amorphous HfO2 on monolayer MoS2, Mo atom (bonded to 5 S at 2.36 to 2.40 Å and 1 Cl at 2.81 Å; bonded to the added Cl; 3.0 Å into the monolayer MoS2 from the other interface) at Cl on S's site with added H (charge 0; spin moment 2 μB; 0.5 Å into the monolayer MoS2 from the interface) in a stack; HSE06 ΔSCF on HSE06+D3(BJ) geometries (remark: atoms' shifts narrowly missed their lab check; one small model of the interface; the mean of any spin-split line); ΔE$_{B}$(Mo 3d) relative to the mean defect-free monolayer MoS$_{2}$ line: -0.79 eV
amorphous Al2O3 between Mo(110) electrodes with 6.2 more O per nm², Mo atom (bonded to 1 O at 2.08 Å, 1 H at 2.13 Å and 6 Mo at 2.58 to 3.20 Å; bonded to the added H; in the electrode's outer plane) at H on O's site (1.0 Å outside the electrode's outer plane) in a stack; r²SCAN ΔSCF (remark: atoms' shifts narrowly missed their lab check; one small model of the interface; the stack has a lower, rebuilt form); E$_{B}$(Mo 3d, with defect) − E$_{B}$(Mo 3d, same atom without defect): -0.21 eV